Calculated properties

PBE0-D3(BJ) gives the gas-phase reaction WO2(OtBu)2 → WO2(OtBu) + OtBu a length of the W-O bond to the dissociating ligand before dissociation of 1.856 Å, a Σ(Wiberg-Mayer bond orders) to the leaving ligand of 0.92, a relaxed force constant of the breaking bond of 449 N/m, a QTAIM charge of the leaving ligand in the reactant of -0.52 e and a vertical electronic dissociation energy (unrelaxed fragments) of 484 kJ mol⁻¹. DFT-LDA gives monoclinic (P21/c) HfO2 with Sr on 3.12% of the cation sites and compensating vacancies on 1.56% of the O sites (clamped to the polar phase's (001) plane at -3% biaxial strain, in its own lowest orientation, one quasi-random Hf31SrO63 cell) (remark: not checked against measurements) a pseudocubic lattice parameter, shortest axis of 4.833 Å, an intermediate edge length of the pseudocubic cell of 5.037 Å and a largest of the three pseudocubic cell lengths of 5.347 Å. harmonic transition-state theory on RPBE//rev-vdW-DF2 predicts that chlorine loss from adsorbed SiHCl<sub>3</sub> (SiHCl<sub>3</sub>* → SiHCl<sub>2</sub>* + Cl*) on the Mo/Si-terminated (110) slab of tetragonal MoSi<sub>2</sub> has a lg(k<sub>fwd</sub>/s⁻¹) at 200 °C of 10.7, a lg(k<sub>fwd</sub>/s⁻¹) at 300 °C of 11.1, a lg(k<sub>fwd</sub>/s⁻¹) at 400 °C of 11.3, a log₁₀(k_−1/s⁻¹), reverse step, per site with θ = 1 for each reacting adsorbate, T = 300 °C of 10.7 and a log10 of the reactive sticking coefficient at 300 °C of -0.2. PBEsol + Landauer transport predicts that the bcc Mo(110) / Lu-terminated C15 Al2Lu(111) junction (bottom-up, matched 14:4 in-plane cells, ≤ 2.9% lattice strain, aligned close-packed directions) (remark: the same calculation in r2SCAN missed its lab check on sharp joins of pure metals; an idealized interface) has a resistance–area product (RA) of 2.08 fΩ m², a mean electron reflection probability for incidence from the lower Mo of 75.3 %, a ⟨R⟩ from the top Al<sub>2</sub>Lu side of 46.9 % and a Landauer G/A of 0.2936 ×10¹⁵ S/m². DD-r2SCAN gives Os on the Zr site in baddeleyite (zirconium oxide) (spin magnetic moments of 0 and 1 μB in charge states -2 and -3, respectively, metastable in charge state -2) (remark: one charge is never the lowest (negative U)) a transition level ε(-2/-3) measured from the VBM of 5.09 eV and a transition level ε(-2/-3) measured down from the CBM of 0.92 eV. ωB97M-V//ωB97X-D3(BJ) predicts that gaseous PbCl2 (name: lead dichloride) has a positive-ion energy change on relaxing from the neutral's geometry of -0.51 eV and an E(anion, optimized) − E(anion, neutral geometry) of -0.22 eV. scalar-relativistic PBE0 gives the silicon–scandium neutral-atom pair in isolation (collision treated classically, repulsive wall only, lowest state found, as a function of relative translational energy) (remark: not checked against measurements) a cross section for momentum transfer at an energy of 100 eV of 3.25 Å², a cross section for momentum transfer at an energy of 300 eV of 1.84 Å², a cross section for momentum transfer at an energy of 1000 eV of 0.799 Å² and a cross section for momentum transfer at an energy of 3000 eV of 0.351 Å². ωB97M-V//PBE0-D3(BJ) predicts that the gas-phase reaction AsH2(SH) → AsH + H2S (remark: not checked against measurements) has a 298 K reaction enthalpy of 159.9 kJ mol⁻¹, a ΔG (298 K, 1 bar) of 121 kJ mol⁻¹, a ΔG (500 K, 1 bar) of 94 kJ mol⁻¹ and a ΔG (700 K, 1 bar) of 67 kJ mol⁻¹.